First-principles data

crystal	symmetry	system	expt.	method	result
CuPt-ordered Ga2PAs	R3m	on the lattice of Al2PAs	GaP0.5As0.5 (alloy, F-43m): smallest direct gap = 2.04 eV (polycrystal, 1e+17 carriers per cm³, 300 K, electroreflectance)	PBE+D3(BJ)	theoretical minimum direct energy gap 1.023 eV
Nb2W3C2N3	Pm	-	-	TPSS	mean density of states in a window of roughly ±0.2 eV centred on EF 0.176 states/eV per atom